Calculated properties

Cu_Ga-H complex near the a-Al2O3/a-InGaZnO4 interface, 1.9 Å into the amorphous InGaZnO4 from interface 1; HISS (remark: one site in one model; includes a wider rearrangement of the stack; its depth differs with its charge; the same calculation in HSE06 missed its lab check); +3/0 trap level above the valence band edge of amorphous InGaZnO4 1.41 eV
an O vacancy with added H and F near the interface of amorphous SiO2 on amorphous InGaZnO4 (model 2), 6.6 Å into the amorphous InGaZnO4 from interface 1; TASK (remark: one site in one model; the glass itself may hold the carrier; the same calculation in HSE06 missed its lab check); +2/0 trap level above the valence band edge of amorphous InGaZnO4 1.86 eV